Calculated properties

r2SCAN+rVV10 predicts that polar orthorhombic Hf₀.₅Zr₀.₅O₂ (Pca2₁) with C on 1.56% of anion sites, charge-compensated by vacancies on 1.56% of O sites (no applied stress, Hf₁₆Zr₁₆CO₆₂ quasirandom supercell (one configuration), homogeneous reversal via polar-spacer layer interchange) (remark: not checked against measurements) has a switching barrier of 47.5 meV per formula unit, an energy of the reversed state relative to the start, with the dopants left in place of 17.9 meV per formula unit and a spontaneous polarization (half the charge switched along c) of 48.9 μC/cm². r2SCAN molecular dynamics gives the recoil ejection of Hf from the surface of clean m-HfO₂(1̄11) (kick along the outward normal to the Hf atom, which has 6 Hf-O bonds to the surface and lies 0.91 Å below the highest atom, 1.31 nm² cell at 0 K, one trajectory after a recoil of 17.38 eV, the departing fragment being the kicked atoms with any ligands that hung on them, less any that have broken away) a force pulling the departing fragment back (at 13.65 fs) of 6.12 eV/Å, a force pulling the departing fragment back (at 25.26 fs) of 6.51 eV/Å, a force pulling the departing fragment back (at 41.1 fs) of 5.87 eV/Å, a force pulling the departing fragment back (at 58.99 fs) of 5.46 eV/Å, a force pulling the departing fragment back (at 78.66 fs) of 3.90 eV/Å and a force pulling the departing fragment back (at 108.3 fs) of 4.36 eV/Å. HSE06 on r2SCAN geometries predicts that an H atom (neighbours Ga at 1.56 Å (which has 3 O); nearest O at 2.69 and 2.71 Å) at an O vacancy holding one H (charge +1; as H on metal; the missing O was bonded to 3 Ga; nearest metals Ga at 1.6 Å, Ga at 2.8 Å, Ga at 2.9 Å, In at 3.1 Å and Ga at 3.5 Å) in a-In-Ga-O (cation ratio In:Ga = 1:2) (remark: such values missed their lab check, which had only other elements; a learned potential made the glass) has a quadrupole coupling C_Q of ²H of 0.079 MHz and a field-gradient asymmetry η of 0.10. optB88-vdW//rev-vdW-DF2 predicts that the surface reaction SiH₃CH₃* → SiH₂CH₃* + H* on the silicon-terminated (111) face of C54-phase TiSi₂ at an initial C₆H₆ coverage of 1.7 per nm² (A = 1.82 nm²) (remark: the same calculation in rev-vdW-DF2 missed its lab check on clean surfaces' barriers; an adsorbed state may be short-lived) has an activation barrier from the adsorbed reactant of 0.03 eV. r²SCAN gives (Li, B)-codoped ZnO in the rocksalt structure (4.17% and 4.17% of cation sites, respectively) (σ = 0, single SQS configuration, Zn₄₄Li₂B₂O₄₈) (remark: the same calculation in r2SCAN+rVV10 missed its lab check) an energy relative to the wurtzite phase of 203.8 meV per formula unit. HSE06 gives a missing C atom near the SiO₂/4H-SiC(11̄00) interface (0.2 Å into 4H-SiC from interface 2, site bonded to 1 O + 3 Si) (remark: one site in one model; the defect moves or rebonds away from this site; includes a wider rearrangement of the stack; this method missed its lab check; includes rebonding) a mass-weighted displacement ΔQ between the charge states (+2/0) of 13.0 amu^½ Å. HSE06 on r2SCAN geometries gives a Zn atom (bonded to 4 O at 1.93 to 2.03 Å) in a-Ga-Zn-O (cation ratio Ga:Zn = 1:5) (defect-free quenched configuration #7) (remark: such values missed their lab check; a learned potential made the glass) a quadrupole coupling C_Q of ⁶⁷Zn of 14.6 MHz. transition-state theory on PBEsol with r2SCAN+rVV10's prefactor predicts that a single Zn adatom at a square-microfacet (A-type) step on the Au(111) surface (remark: the same calculation in r2SCAN+rVV10 missed its lab check on barriers; the prefactor is assumed, and may be tenfold off; only a scale, as the barrier is under 3 kT) has a rate per path of descending the step by exchange (250 °C) of 1.2e+11 s⁻¹ and a rate per path of descending the step by exchange (400 °C) of 2.2e+11 s⁻¹. RPBE on r2SCAN geometries gives Na dissolved in Ta₂C in P3̄m1 (chemical-potential range limited by precipitation of the pure elements or by vacancies forming spontaneously, without other compounds as competing phases) (remark: not checked against measurements) an equilibrium activation energy of diffusion as an interstitial, from its most stable site (Ta-rich) of 5.70 eV and an equilibrium activation energy of diffusion as an interstitial, from its most stable site (C-rich) of 6.70 eV. DD-RSH-CAM predicts that W_Zn in cubic ZnS (remark: a charge may not be stable) has a highest stable charge of 3 e. PBEsol at r2SCAN's lattice gives Mg on Hf's site next to N on O's site in HfZrO4 in Pc (polar orthorhombic phase, Hf and Zr in alternate (001) planes, charge +3, at a 3-fold site of O, C1 symmetry, local vibrational mode: the 3rd highest of 3) (remark: its lab check passed, but had no case like this) a harmonic wavenumber of 839 cm-1. DD-PBE0 on HSE06 geometries predicts that Ir on Al's site in wurtzite AlN in P63mc (charge 0, spin 1, about C3v symmetry, nucleus: Ir with 4 N at 2.06 to 2.07 Å, part of the defect and with the most spin) (remark: transition-metal guests' couplings missed their lab check; much of the isotropic part may be the PAW potential's error; the PAW potential made test molecules' isotropic parts too large; the orbital term is left out, and may be large; the isotropic part lacks core polarization) has an isotropic ¹⁹³Ir hyperfine coupling a of -66.8 MHz. HSE06 ΔSCF on r2SCAN geometries predicts that a Zn atom (neighbours O at 1.91, 1.96, 1.98 and 1.99 Å; nearest metal Zn at 2.71 Å; 2.54 Å from the defect) at interstitial H (charge +1; as a hydroxyl; nearest metals Zn at 2.5 Å, Zn at 2.5 Å, Zn at 2.6 Å, Ga at 3.1 Å and In at 3.6 Å) in In-Ga-Zn oxide (amorphous, 1:3:6 metal atomic ratio) (remark: not checked against measurements; a learned potential made the glass; includes a lasting rearrangement of the glass; without the cell's charged background, about 0.2 eV higher per unit of positive charge) has a core-level Zn 2p binding-energy shift (relative to its element's mean in the defect-free film) of 0.47 eV. LAK on r2SCAN geometries gives a Zn atom (bonded to 5 O; 3.73 Å from the defect) at an O vacancy with one H 3.6 Å away (charge -1; as H on metal; the missing O was bonded to 1 In, 2 Ga and 1 Zn; the metals nearest to the vacant site are Ga at 1.3 Å, In at 1.7 Å, Zn at 2.7 Å, Ga at 3.1 Å and Zn at 3.3 Å) in In-Ga-Zn oxide (amorphous, 2:1:3 metal atomic ratio) (remark: such values missed their lab check; a learned potential made the glass; metals trap two of the electrons, and in HSE06 such forms are almost never as stable as charge +1) a quadrupole coupling C_Q of ⁶⁷Zn of 15.3 MHz. r²SCAN predicts that interstitial K in zinc-blende CdS in F-43m has a Bader charge of the K atom (defect charge +1) of 0.72 e. PBE0-D3(BJ) on r2SCAN+rVV10 geometries predicts that the reaction Si-N + H2 → Si-H + H-N of one molecule with one Si-N bond in Si₄O₅N₂ in the amorphous state (for a single 1.8 Å bond selected for its low transition-state energy, attacked Si coordinated by 3 N and 1 O, leaving N by 3 Si at 88° and 129° to that bond) (remark: a learned potential made the glass) has a calculated gap of the cell at Γ (before the molecule comes) of 5.80 eV, a calculated gap of the cell at Γ (with the molecule beside it, before it reacts) of 5.85 eV, a calculated gap of the cell at Γ (at the transition state) of 5.96 eV and a calculated gap of the cell at Γ (in the product) of 5.96 eV. G0W0@ωB97X-D3(BJ)//ωB97X-D3(BJ) gives gaseous ZrCl2(OH) (name: dichloro(hydroxo)zirconium) (remark: not checked against measurements) a binding energy of occupied level 1 (counted from the highest, with levels of like energy grouped) of 7.6 eV, a binding energy of occupied level 2 (counted from the highest, with levels of like energy grouped) of 11.8 eV, a binding energy of occupied level 3 (counted from the highest, with levels of like energy grouped) of 12.1 eV, a binding energy of occupied level 4 (counted from the highest, with levels of like energy grouped) of 12.3 eV, a binding energy of occupied level 5 (counted from the highest, with levels of like energy grouped) of 13.0 eV and a binding energy of occupied level 6 (counted from the highest, with levels of like energy grouped) of 13.1 eV. transition-state theory with Eckart tunneling on ωB97M-V//ωB97X-D3(BJ) predicts that the gas-phase proton-transfer reaction GeH(OCH₃)₃ + CH₃OH → Ge(OCH₃)₄ + H₂ (remark: this method missed its lab check on rates) has a log10 of the reaction probability per collision (100 °C, high-pressure limit) of -24.0, a log10 of the reaction probability per collision (200 °C, high-pressure limit) of -20.3, a log10 of the reaction probability per collision (300 °C, high-pressure limit) of -17.8 and a log10 of the reaction probability per collision (400 °C, high-pressure limit) of -16.0. HSE06 on r2SCAN geometries predicts that a Zn atom (bonded to 4 O at 1.90 to 2.05 Å) in amorphous In-Ga-Zn oxide (In:Ga:Zn = 4:1:1) (defect-free, quenched sample 6) (remark: such values missed their lab check; a learned potential made the glass) has a quadrupole coupling C_Q of ⁶⁷Zn of -15.4 MHz. r2SCAN+rVV10 predicts that an N atom (bonded to 2 H and N, and to Ta of the surface; one of 2 alike) of intact adsorbed N2H4 on bare cubic TaN(100), distorted (coverage 0.65 per nm²) (remark: the thin slab distorts; the surface is metastable, as it has a lower form) has a bond length N-H of 1.02 Å, a bond length N-N of 1.47 Å, a bond length N-Ta (to the surface) of 2.36 Å and a height above the adsorbate-free surface's top heavy atom of 1.6 Å. r²SCAN predicts that an O atom (bonded to 3 Ga; 3.89 Å from the defect) at an O vacancy (charge +2; the missing O was bonded to 4 Ga; nearest metals Ga at 2.1 Å, Ga at 2.2 Å, Ga at 2.3 Å, Ga at 2.5 Å and Ga at 3.4 Å) in Ga₂O₃ in the amorphous state (remark: not checked against measurements; a learned potential made the glass; without the cell's charged background, about 0.2 eV higher per unit of positive charge; with the core hole its sign may differ) has an initial-state O 1s binding-energy shift (relative to its element's mean in the defect-free film) of -0.05 eV and an initial-state O 1s binding-energy shift (relative to the same atom without the defect) of 0.13 eV. r²SCAN gives an O atom (bonded to 2 In and 2 Zn; 3.20 Å from the defect) at an O vacancy with one H 2.6 Å away (charge -1; as H on metal; the missing O was bonded to 2 In and 2 Zn; the metals nearest to the vacant site are Zn at 1.6 Å, In at 1.9 Å, In at 2.1 Å, Zn at 2.5 Å and Zn at 3.5 Å) in amorphous In-Ga-Zn oxide (In:Ga:Zn = 2:1:1) (remark: not checked against measurements; a learned potential made the glass; metals trap two of the electrons, and in HSE06 such forms are almost never as stable as charge +1; without the cell's charged background, about 0.2 eV higher per unit of positive charge; with the core hole its sign may differ) an initial-state O 1s binding-energy shift (relative to its element's mean in the defect-free film) of 0.29 eV and an initial-state O 1s binding-energy shift (relative to the same atom without the defect) of 0.07 eV. optB86b-vdW on r2SCAN geometries gives Ni dissolved in MoC in P6̄m2 (chemical-potential range limited by precipitation of the pure elements or by vacancies forming spontaneously, without other compounds as competing phases) (remark: the same calculation in r2SCAN missed its lab check) an equilibrium activation energy of diffusion by Mo vacancies, from its most stable site (Mo-rich) of 8.54 eV, an equilibrium activation energy of diffusion by C vacancies, from its most stable site (Mo-rich) of 4.40 eV, an equilibrium activation energy of diffusion by Mo vacancies, from its most stable site (C-rich) of 8.09 eV and an equilibrium activation energy of diffusion by C vacancies, from its most stable site (C-rich) of 5.75 eV. LAK on r2SCAN geometries gives an O atom (bonded to 2 Ga and 1 Zn; 2.56 Å from the defect) at an O vacancy holding two H (charge 0; as two H on metals; the missing O was bonded to 3 In and 1 Ga; nearest metals Ga at 1.9 Å, In at 2.3 Å, In at 2.4 Å, In at 2.8 Å and Zn at 3.3 Å) in low-density amorphous structure of InGaZnO₄ at 5.53 grams per cubic centimetre (remark: such values missed their lab check; a learned potential made the glass; includes a lasting rearrangement of the glass) a quadrupole coupling C_Q of ¹⁷O of 5.01 MHz.